Simulation summary

Within harmonic transition-state theory on r2SCAN+rVV10//rev-vdW-DF2, the reaction Rh(Me-amd)* + H* → Rh* + HMe-amd* on Rh(111) (HMe-amd: N,N'-dimethylacetamidine, Me-amd: N,N'-dimethylacetamidinate) (remark: the same calculation in rev-vdW-DF2 missed its lab check on barriers; the saddle is only one stage's, and another may be higher; DFT didn't follow the whole path; the slab's lower magnetic state isn't used) is found to have a log10 of the forward rate constant in s⁻¹ (200 °C, per site at unit coverages) of 5.7, a log10 of the forward rate constant in s⁻¹ (300 °C, per site at unit coverages) of 7.1, a log10 of the forward rate constant in s⁻¹ (400 °C, per site at unit coverages) of 8.1 and a log10 of the backward rate constant in s⁻¹ (300 °C, per site at unit coverages) of 10.6. AlN (wurtzite, compensated vacancies, cation sites 4.17% vacant, N sites 4.17% vacant) (stress-free, Al46N46 cell, single domain) was studied in HSE06 hybrid DFT, where its piezoelectric constant e33 equals 1.50 C/m², its piezoelectric constant e31 equals -0.54 C/m², its piezoelectric constant e15 equals -0.25 C/m² and its piezoelectric constant e31,f of a clamped film equals -1.02 C/m². the reaction cyclo[C(CH(CH3)2)CHCH2C(CH3)CHCH]* → cymene* + H* on Ru(0001) (cymene: p-cymene) was studied in harmonic transition-state theory on rev-vdW-DF2 (remark: this method missed its lab check on barriers), where its log10 of the forward rate constant in s⁻¹ (200 °C) equals 10.2, its log10 of the forward rate constant in s⁻¹ (300 °C) equals 10.8, its log10 of the forward rate constant in s⁻¹ (400 °C) equals 11.2 and its log10 of the backward rate constant in s⁻¹ (300 °C, per site at unit coverages) equals 3.3. the gas-phase negative-ion formation process ScS + e⁻ → S⁻ + Sc was studied in ωB97M-V//ωB97X-D3(BJ) (remark: not checked against measurements), where its thermochemical threshold energy at 0 K equals 2.44 eV. The reaction Ru(PhEt)(Et-chd) → Ru(PhEt)* + Et-chd (Ru(PhEt)(Et-chd) = (1-ethyl-1,4-cyclohexadiene)(ethylbenzene)ruthenium) on Si(100)-(2×1) with two H per dimer, one on each dimer atom (1.18 nm² cell, gas at 10 Pa) was studied in transition-state theory on rev-vdW-DF2//r2SCAN+rVV10 (remark: this method missed its lab check on sticking probabilities; a lower path may exist; from a constrained structure, not a true saddle; other bonds change too; with estimated vibrations), where its log10 of the net rate per site in s⁻¹, ignoring competing reactions (150 °C) equals -3.0, its log10 of the net rate per site in s⁻¹, ignoring competing reactions (250 °C) equals -3.2, its log10 of the net rate per site in s⁻¹, ignoring competing reactions (350 °C) equals -3.3 and its log10 of the net rate per site in s⁻¹, ignoring competing reactions (450 °C) equals -3.4. Within scalar-relativistic r2SCAN, the Kr–Au pair (neutral atoms, isolated) (lowest electronic state found, relative to the separate atoms) (remark: not checked against measurements) is found to have an interaction energy (2.4 Å apart) of 0.414 eV, an interaction energy (2.6 Å apart) of 0.124 eV, an interaction energy (2.8 Å apart) of 0.008 eV and an interaction energy (3 Å apart) of -0.038 eV. A carbon substitutional on aluminum (C(Al)) in α-alumina (space group R3̄c) (charge +2, spin 1/2, about C1 symmetry, nucleus: Al with 5 O at 1.80 to 1.93 Å, 1.88 Å from the atom with the most spin) was studied in r2SCAN on HSE06 geometries (remark: the isotropic part lacks core polarization), where its isotropic ²⁷Al hyperfine coupling a equals -18.3 MHz and its axial ²⁷Al hyperfine coupling b (A∥ = a + 2b) equals 0.86 MHz. Within HSE06 hybrid DFT, near-interface oxygen vacancy in a-Al₂O₃/a-In₃GaZn₂O₈ (2.6 Å into the amorphous In3GaZn2O8 from interface 1) (remark: one site in one model; a metastable level; the glass itself may hold the carrier; the defect moves or rebonds away from this site; a lower structure may be missing; this method missed its lab check) is found to have a transition level above valence band of amorphous In3GaZn2O8 (+2/+1) of 2.20 eV.